Calculated properties

gas-phase reaction Al(CH3CH(CH2)CH3)Cl2 → Al(CH3)Cl2 + CH3CHCH2; rev-vdW-DF2//PBE0-D3(BJ) (remark: the same calculation in ωB97M-V missed its lab check on main-group barriers); ΔH‡(298 K), single step 131.7 kJ/mol
monoclinic O2Zr, tin dopant on a zirconium site, charge 0, atom: O with 1 Sn at 2.10 Å and 3 Zr at 2.20 to 2.33 Å, 2.1 Å from the defect; r2SCAN; ground-state q_Bader(O) -1.33 e; change in O Bader charge relative to the perfect crystal 0.03 e
association complex formed by VOCl3 and Al(CH3)3 in the gas phase before they exchange ligands to yield VO(CH3)Cl2 and Al(CH3)2Cl, singlet; ωB97X-D3(BJ); length of the V–Cl bond that is cleaved in the reaction 2.20 Å; Mayer bond order (MBO) of the V–Cl bond cleaved during the reaction 1.10; length of the Al–C bond that is cleaved in the reaction 2.27 Å; Mayer bond order (MBO) of the Al–C bond cleaved during the reaction 0.33; vanadium–carbon distance for the bond that the reaction forms 2.18 Å; vanadium-carbon bond order from Mayer analysis for the bond that the reaction forms 0.88
gas-phase dissociative ionization e⁻ + Mo(C4H6)(CO)3 → Mo(CO)3⁺ + 1,3-C4H6 + 2 e⁻, ligand: butadiene; ωB97M-V//ωB97X-D3(BJ) (remark: not checked against measurements; far from the other functionals); thermodynamic threshold (T = 0 K) 10.05 eV
H-covered GaP(001)-2×2, reaction Ga(CH3)3(g) + H* → Ga(CH3)2* + CH4(g) (exchange with a surface group; the molecule's C atom bonds to the surface group's H atom, and the rest of the molecule stays on the surface) at a surface P atom, one H on each dimer, 1.18 nm² cell; HSE06-D3(BJ)//r²SCAN+rVV10 (remark: not checked against measurements); ΔE‡ (from the adsorbed state) 1.20 eV; ΔE‡ measured from the infinitely separated reactants 0.15 eV; reverse reaction barrier relative to the adsorbed product state 1.26 eV; effective energy barrier including the desorption step (largest climb from any state to any later state) 1.20 eV
gas-phase reaction Ru(chd)(CO)2 + Si(NH2)(OSiH3)3 → RuH(NHSi(OSiH3)3)(chd)(CO)2, second reactant: a molecular model of an amino group on oxide; surface modeled: silicon oxynitride; chd: 1,3-cyclohexadiene; ωB97M-V//ωB97X-D3(BJ) (remark: not checked against measurements); enthalpy of the singlet transition state relative to the separated reactants at 298 K 53.7 kJ/mol
amorphous silicon nitride with 20 at.% incorporated H (SiN:H, simulated as Si44N62H26), reaction Si-H + H2O → Si-OH + H2 of one molecule with one Si-H bond, at one 1.48 Å bond picked as typical, with the attacked Si bonded to H at 1.48, N at 1.74, N at 1.75 and N at 1.78 Å, and the leaving H to 1 Si; PBE0-D3(BJ) on r²SCAN+rVV10 geometries (remark: the glass is a bond-switching model); calculated band gap at Γ of the host cell before the molecule is added 5.20 eV; calculated Γ–Γ gap of the periodic cell at the reactant-complex geometry 5.21 eV; calculated E_LUMO − E_HOMO at Γ for the TS cell 5.23 eV; calculated HOMO–LUMO gap of the product cell at Γ 5.21 eV
the gas-phase abstraction Si(CH3)3(N(CH3)2) + CH3 → Si(CH2)(CH3)2(N(CH3)2) + CH4; r²SCAN-D4//ωB97X-D3(BJ); Δ_rH(298 K) -16.6 kJ/mol